Simulation summary

Q: What does LAK + Boltzmann transport with a constant mean free path give for Al4 Co1 La1 [Pmma, no. 51] (r2SCAN-relaxed structure, b < c < a) (remark: not checked against measurements)?
A: The transverse ordinary magnetoresistance Δρ/ρ0 (three-axis mean, B × mean free path = 100 T·nm) is 4.2 %, the transverse ordinary magnetoresistance Δρ/ρ0 (three-axis mean, B × mean free path = 1000 T·nm) is 95 %, the three-axis-averaged longitudinal orbital magnetoresistance at Bλ = 100 T·nm is 1.0 % and the three-axis-averaged longitudinal orbital magnetoresistance at Bλ = 1000 T·nm is 8.9 %.

Task: estimate the r²SCAN + Boltzmann transport with a constant mean free path result for D022 TaPd3 [I4/mmm] (r2SCAN structure) (remark: not checked against measurements).
Answer: transverse ordinary magnetoresistance Δρ/ρ0 (three-axis mean, B × mean free path = 100 T·nm) 0.26 %, transverse ordinary magnetoresistance Δρ/ρ0 (three-axis mean, B × mean free path = 1000 T·nm) 15 %, three-axis-averaged longitudinal orbital magnetoresistance at Bλ = 100 T·nm 0.19 % and three-axis-averaged longitudinal orbital magnetoresistance at Bλ = 1000 T·nm 13 %

Task: estimate the r²SCAN + spin-orbit coupling + Boltzmann transport with a constant mean free path result for A15 V3As [Pm-3n] (r2SCAN structure) (remark: not checked against measurements).
Answer: transverse ordinary magnetoresistance Δρ/ρ0 (three-axis mean, B × mean free path = 100 T·nm) 4.4 %, transverse ordinary magnetoresistance Δρ/ρ0 (three-axis mean, B × mean free path = 1000 T·nm) 95 %, three-axis-averaged longitudinal orbital magnetoresistance at Bλ = 100 T·nm 1.3 % and three-axis-averaged longitudinal orbital magnetoresistance at Bλ = 1000 T·nm 16 %

Task: estimate the r²SCAN + spin-orbit coupling + Boltzmann transport with a constant mean free path result for AlB2-type YB2 [P6/mmm] (r2SCAN structure) (remark: not checked against measurements).
Answer: transverse ordinary magnetoresistance Δρ/ρ0 (three-axis mean, B × mean free path = 100 T·nm) 0.31 %, transverse ordinary magnetoresistance Δρ/ρ0 (three-axis mean, B × mean free path = 1000 T·nm) 19 %, three-axis-averaged longitudinal orbital magnetoresistance at Bλ = 100 T·nm 0.095 % and three-axis-averaged longitudinal orbital magnetoresistance at Bλ = 1000 T·nm 6.3 %

Q: What does LAK + Boltzmann transport with a constant mean free path give for Hf9 Ni11 [I4/m, no. 87] (r2SCAN-relaxed structure) (remark: not checked against measurements)?
A: The transverse ordinary magnetoresistance Δρ/ρ0 (three-axis mean, B × mean free path = 100 T·nm) is 4.3 %, the transverse ordinary magnetoresistance Δρ/ρ0 (three-axis mean, B × mean free path = 1000 T·nm) is 110 %, the three-axis-averaged longitudinal orbital magnetoresistance at Bλ = 100 T·nm is 2.1 % and the three-axis-averaged longitudinal orbital magnetoresistance at Bλ = 1000 T·nm is 33 %.

Q: What does r²SCAN + spin-orbit coupling + Boltzmann transport with a constant mean free path give for Sc5 Sn3 [P6_3/mcm, no. 193] (r2SCAN-relaxed structure) (remark: not checked against measurements)?
A: The transverse ordinary magnetoresistance Δρ/ρ0 (three-axis mean, B × mean free path = 100 T·nm) is 2.0 %, the transverse ordinary magnetoresistance Δρ/ρ0 (three-axis mean, B × mean free path = 1000 T·nm) is 56 %, the three-axis-averaged longitudinal orbital magnetoresistance at Bλ = 100 T·nm is 0.78 % and the three-axis-averaged longitudinal orbital magnetoresistance at Bλ = 1000 T·nm is 18 %.

Q: What does r²SCAN + spin-orbit coupling + Boltzmann transport with a constant mean free path give for S1 Ta6 [P-1, no. 2] (at the r2SCAN equilibrium geometry, lattice constants ordered a < c < b) (remark: not checked against measurements)?
A: The transverse ordinary magnetoresistance Δρ/ρ0 (three-axis mean, B × mean free path = 100 T·nm) is 3.2 %, the transverse ordinary magnetoresistance Δρ/ρ0 (three-axis mean, B × mean free path = 1000 T·nm) is 93 %, the three-axis-averaged longitudinal orbital magnetoresistance at Bλ = 100 T·nm is 1.6 % and the three-axis-averaged longitudinal orbital magnetoresistance at Bλ = 1000 T·nm is 36 %.

Q: What does LAK + Boltzmann transport with a constant mean free path give for YNiGe [Pnma] (r2SCAN structure, axes b < a < c) (remark: not checked against measurements)?
A: The transverse ordinary magnetoresistance Δρ/ρ0 (three-axis mean, B × mean free path = 100 T·nm) is 2.2 %, the transverse ordinary magnetoresistance Δρ/ρ0 (three-axis mean, B × mean free path = 1000 T·nm) is 46 %, the three-axis-averaged longitudinal orbital magnetoresistance at Bλ = 100 T·nm is 1.3 % and the three-axis-averaged longitudinal orbital magnetoresistance at Bλ = 1000 T·nm is 22 %.

Q: What does LAK + Boltzmann transport with a constant mean free path give for K [Cmcm, no. 63] (crystal structure from r²SCAN, cell edges a, b, c in order of increasing length) (remark: not checked against measurements; in the main functional it relaxed into a higher symmetry)?
A: The transverse ordinary magnetoresistance Δρ/ρ0 (three-axis mean, B × mean free path = 100 T·nm) is 0.60 %, the transverse ordinary magnetoresistance Δρ/ρ0 (three-axis mean, B × mean free path = 1000 T·nm) is 8.3 %, the three-axis-averaged longitudinal orbital magnetoresistance at Bλ = 100 T·nm is 0.004 % and the three-axis-averaged longitudinal orbital magnetoresistance at Bλ = 1000 T·nm is 0.007 %.

Task: estimate the LAK + Boltzmann transport with a constant mean free path result for Heusler ScPd2Sn [Fm-3m, no. 225] (r2SCAN-relaxed structure) (remark: not checked against measurements).
Answer: transverse ordinary magnetoresistance Δρ/ρ0 (three-axis mean, B × mean free path = 100 T·nm) 0.97 %, transverse ordinary magnetoresistance Δρ/ρ0 (three-axis mean, B × mean free path = 1000 T·nm) 30 %, three-axis-averaged longitudinal orbital magnetoresistance at Bλ = 100 T·nm 0.66 % and three-axis-averaged longitudinal orbital magnetoresistance at Bλ = 1000 T·nm 20 %

Task: estimate the r²SCAN + spin-orbit coupling + Boltzmann transport with a constant mean free path result for Sn3 Zn1 Zr5 [P6_3/mcm, no. 193] (r2SCAN-relaxed structure) (remark: not checked against measurements).
Answer: transverse ordinary magnetoresistance Δρ/ρ0 (three-axis mean, B × mean free path = 100 T·nm) 3.1 %, transverse ordinary magnetoresistance Δρ/ρ0 (three-axis mean, B × mean free path = 1000 T·nm) 73 %, three-axis-averaged longitudinal orbital magnetoresistance at Bλ = 100 T·nm 1.8 % and three-axis-averaged longitudinal orbital magnetoresistance at Bλ = 1000 T·nm 31 %

Task: estimate the r²SCAN + Boltzmann transport with a constant mean free path result for MAX-phase Zr2InN (r2SCAN-relaxed structure) (remark: not checked against measurements).
Answer: transverse ordinary magnetoresistance Δρ/ρ0 (three-axis mean, B × mean free path = 100 T·nm) 1.5 %, transverse ordinary magnetoresistance Δρ/ρ0 (three-axis mean, B × mean free path = 1000 T·nm) 43 %, three-axis-averaged longitudinal orbital magnetoresistance at Bλ = 100 T·nm 0.55 % and three-axis-averaged longitudinal orbital magnetoresistance at Bλ = 1000 T·nm 12 %

Task: estimate the r²SCAN + spin-orbit coupling + Boltzmann transport with a constant mean free path result for La1 Ni5 P3 [Cmcm, no. 63] (at the r2SCAN equilibrium geometry, lattice constants ordered a < c < b) (remark: not checked against measurements).
Answer: transverse ordinary magnetoresistance Δρ/ρ0 (three-axis mean, B × mean free path = 100 T·nm) 3.2 %, transverse ordinary magnetoresistance Δρ/ρ0 (three-axis mean, B × mean free path = 1000 T·nm) 67 %, three-axis-averaged longitudinal orbital magnetoresistance at Bλ = 100 T·nm 0.78 % and three-axis-averaged longitudinal orbital magnetoresistance at Bλ = 1000 T·nm 11 %

Q: What does r²SCAN + Boltzmann transport with a constant mean free path give for β-Ta2N (r2SCAN-relaxed structure) (remark: not checked against measurements)?
A: The transverse ordinary magnetoresistance Δρ/ρ0 (three-axis mean, B × mean free path = 100 T·nm) is 0.41 %, the transverse ordinary magnetoresistance Δρ/ρ0 (three-axis mean, B × mean free path = 1000 T·nm) is 22 %, the three-axis-averaged longitudinal orbital magnetoresistance at Bλ = 100 T·nm is 0.18 % and the three-axis-averaged longitudinal orbital magnetoresistance at Bλ = 1000 T·nm is 10 %.

Q: What does r²SCAN + Boltzmann transport with a constant mean free path give for ullmannite (NiSbS) (r2SCAN-relaxed structure) (remark: not checked against measurements)?
A: The transverse ordinary magnetoresistance Δρ/ρ0 (three-axis mean, B × mean free path = 100 T·nm) is 1.2 %, the transverse ordinary magnetoresistance Δρ/ρ0 (three-axis mean, B × mean free path = 1000 T·nm) is 56 %, the three-axis-averaged longitudinal orbital magnetoresistance at Bλ = 100 T·nm is 0.55 % and the three-axis-averaged longitudinal orbital magnetoresistance at Bλ = 1000 T·nm is 15 %.

Q: What does r²SCAN + spin-orbit coupling + Boltzmann transport with a constant mean free path give for Ga [Cmcm, no. 63] (at the r2SCAN equilibrium geometry, lattice constants ordered a < c < b) (remark: not checked against measurements; the lattice has imaginary phonons at 295 K in one or more functionals)?
A: The transverse ordinary magnetoresistance Δρ/ρ0 (three-axis mean, B × mean free path = 100 T·nm) is 1.0 %, the transverse ordinary magnetoresistance Δρ/ρ0 (three-axis mean, B × mean free path = 1000 T·nm) is 27 %, the three-axis-averaged longitudinal orbital magnetoresistance at Bλ = 100 T·nm is 0.36 % and the three-axis-averaged longitudinal orbital magnetoresistance at Bλ = 1000 T·nm is 9.3 %.

Q: What does r²SCAN + spin-orbit coupling + Boltzmann transport with a constant mean free path give for fluorite-type PtGa2 [Fm-3m] (r2SCAN structure) (remark: not checked against measurements)?
A: The transverse ordinary magnetoresistance Δρ/ρ0 (three-axis mean, B × mean free path = 100 T·nm) is 0.25 %, the transverse ordinary magnetoresistance Δρ/ρ0 (three-axis mean, B × mean free path = 1000 T·nm) is 13 %, the three-axis-averaged longitudinal orbital magnetoresistance at Bλ = 100 T·nm is 0.16 % and the three-axis-averaged longitudinal orbital magnetoresistance at Bλ = 1000 T·nm is 9.0 %.

Q: What does r²SCAN + spin-orbit coupling + Boltzmann transport with a constant mean free path give for Au4 Ca5 [P2_1/c, no. 14] (geometry optimized at the r²SCAN level, axis convention c < a < b) (remark: not checked against measurements)?
A: The transverse ordinary magnetoresistance Δρ/ρ0 (three-axis mean, B × mean free path = 100 T·nm) is 3.7 %, the transverse ordinary magnetoresistance Δρ/ρ0 (three-axis mean, B × mean free path = 1000 T·nm) is 79 %, the three-axis-averaged longitudinal orbital magnetoresistance at Bλ = 100 T·nm is 1.8 % and the three-axis-averaged longitudinal orbital magnetoresistance at Bλ = 1000 T·nm is 26 %.

Task: estimate the r²SCAN + Boltzmann transport with a constant mean free path result for Cu1 La1 Sn1 [P6_3/mmc, no. 194] (r2SCAN-relaxed structure) (remark: not checked against measurements).
Answer: transverse ordinary magnetoresistance Δρ/ρ0 (three-axis mean, B × mean free path = 100 T·nm) 2.1 %, transverse ordinary magnetoresistance Δρ/ρ0 (three-axis mean, B × mean free path = 1000 T·nm) 91 %, three-axis-averaged longitudinal orbital magnetoresistance at Bλ = 100 T·nm 0.31 % and three-axis-averaged longitudinal orbital magnetoresistance at Bλ = 1000 T·nm 7.6 %

Task: estimate the HSE06 + Boltzmann transport with a constant mean free path result for Mo1 N1 Ta1 [P4/nmm, no. 129] (r2SCAN-relaxed structure) (remark: not checked against measurements; the lattice has imaginary phonons at 295 K in one or more functionals).
Answer: transverse ordinary magnetoresistance Δρ/ρ0 (three-axis mean, B × mean free path = 100 T·nm) 1.3 %, transverse ordinary magnetoresistance Δρ/ρ0 (three-axis mean, B × mean free path = 1000 T·nm) 34 %, three-axis-averaged longitudinal orbital magnetoresistance at Bλ = 100 T·nm 0.59 % and three-axis-averaged longitudinal orbital magnetoresistance at Bλ = 1000 T·nm 5.9 %

Task: estimate the r²SCAN + spin-orbit coupling + Boltzmann transport with a constant mean free path result for cubic perovskite BaNbO3 [Pm-3m, no. 221] (r2SCAN-relaxed structure) (remark: not checked against measurements).
Answer: transverse ordinary magnetoresistance Δρ/ρ0 (three-axis mean, B × mean free path = 100 T·nm) 0.32 %, transverse ordinary magnetoresistance Δρ/ρ0 (three-axis mean, B × mean free path = 1000 T·nm) 12 %, three-axis-averaged longitudinal orbital magnetoresistance at Bλ = 100 T·nm 0.080 % and three-axis-averaged longitudinal orbital magnetoresistance at Bλ = 1000 T·nm 1.7 %

Q: What does PBEsol + Boltzmann transport with a constant mean free path give for B1 Pb1 Sc3 [Pm-3m, no. 221] (r2SCAN-relaxed structure) (remark: not checked against measurements)?
A: The transverse ordinary magnetoresistance Δρ/ρ0 (three-axis mean, B × mean free path = 100 T·nm) is 7.6 %, the transverse ordinary magnetoresistance Δρ/ρ0 (three-axis mean, B × mean free path = 1000 T·nm) is 150 %, the three-axis-averaged longitudinal orbital magnetoresistance at Bλ = 100 T·nm is 4.4 % and the three-axis-averaged longitudinal orbital magnetoresistance at Bλ = 1000 T·nm is 42 %.

Task: estimate the r²SCAN + spin-orbit coupling + Boltzmann transport with a constant mean free path result for SrAu2 [Imma] (r2SCAN structure, axes a < b < c) (remark: not checked against measurements).
Answer: transverse ordinary magnetoresistance Δρ/ρ0 (three-axis mean, B × mean free path = 100 T·nm) 1.9 %, transverse ordinary magnetoresistance Δρ/ρ0 (three-axis mean, B × mean free path = 1000 T·nm) 46 %, three-axis-averaged longitudinal orbital magnetoresistance at Bλ = 100 T·nm 0.72 % and three-axis-averaged longitudinal orbital magnetoresistance at Bλ = 1000 T·nm 14 %

Q: What does r²SCAN + Boltzmann transport with a constant mean free path give for Pt1 Sb2 Zr6 [P-62m, no. 189] (r2SCAN-relaxed structure) (remark: not checked against measurements)?
A: The transverse ordinary magnetoresistance Δρ/ρ0 (three-axis mean, B × mean free path = 100 T·nm) is 1.0 %, the transverse ordinary magnetoresistance Δρ/ρ0 (three-axis mean, B × mean free path = 1000 T·nm) is 41 %, the three-axis-averaged longitudinal orbital magnetoresistance at Bλ = 100 T·nm is 0.58 % and the three-axis-averaged longitudinal orbital magnetoresistance at Bλ = 1000 T·nm is 22 %.